Task: estimate the GGA-PBEsol result for a-Ru65W35 (structure obtained by quenching the liquid) (remark: a learned potential made the glass).
Answer: typical dNN(W–W) 2.73 angstrom, characteristic distance from W to its nearest Ru neighbour 2.51 angstrom and typical dNN(Ru–Ru) 2.55 angstrom